First-principles data

Within r2SCAN, rhombohedral PtKRbH2 (space group R3m) is found to have an effective mass of electrons of 0.72 m0.